First-principles data

[HSE] wurtzite AlN, Be(Al)–Zn(Al), charge -1, spin 1/2, about Cs symmetry, nucleus: N with 3 Al at 1.85 to 1.88 Å and 1 Zn at 1.98 Å, 3.36 Å from the atom with the most spin, mean of 2 alike: ¹⁴N isotropic hyperfine coupling constant = 1.91 MHz, axial part b of the ¹⁴N hyperfine interaction (A∥ = a_iso + 2b) = 2.15 MHz, ¹⁴N quadrupole coupling constant e²qQ/h = 0.85 MHz, asymmetry parameter η = 0.43, integrated spin magnetization in the atom's Voronoi volume = 0.038 electrons, s contribution to the site's PAW-sphere spin magnetisation = 0.001 electrons